Formula & Space group & Method & K$_0$ [GPa] \\
\hline
rhombohedral BaHfSe$_2$ & R3m, rhombohedral & MACE-MPA-0 (machine-learned potential) & 48 \\